Compound & Symmetry & Case & Functional & Remark & Formation enthalpy [eV] \\
\hline
Cd$_3$Zn$_3$S$_2$Se$_4$ & P3m1 & point defect Se$_{S}^{0}$ (next to 4 Cd), 48-atom cell, from the pure elements & PET-OMat-S+D3(BJ) (machine-learned potential) & - & 0.35 \\
Y$_2$Pd$_3$RhGe$_4$ & P$\bar{4}$m2 & point defect Va$_{Pd}^{0}$ (4-fold site), 40-atom cell, from the pure elements & HSE06 & doubtful: it includes the strain energy of another functional's geometry & 2.18 \\
SrScAs & P4/nmm & point defect Va$_{As}^{0}$, 48-atom cell, from the pure elements & HSE06 & doubtful: it includes the strain energy of another functional's geometry & 4.02 \\
Sn3Ge3Si & P1 & neutral Ge-on-Sn antisite (site 1 of 6), 42-atom cell, from the pure elements & r2SCAN & - & -0.01 \\
Sc2TeSe & P-6m2 & neutral He interstitial, 36-atom cell, from the pure elements & r2SCAN & - & 1.57 \\
Rh$_4$Sn$_3$Sb & Pm & point defect Sn$_{i}^{0}$, 32-atom cell, from the pure elements & PET-OMAD-S (machine-learned potential) & doubtful: a label or description may not fit the structure that was computed & 2.72 \\
Ta$_4$Mo$_3$ & R$\bar{3}$m & point defect Mo$_{Ta}^{0}$ (site 1 of 2), 28-atom cell, Mo-rich & rMS-RPBEl & doubtful: it includes the strain energy of another functional's geometry & -0.46 \\
Sc$_3$GaAl$_2$N$_6$ & P$\bar{3}$m1 & point defect Al$_{Ga}^{0}$, 48-atom cell, from the pure elements & PBEsol & - & -2.28 \\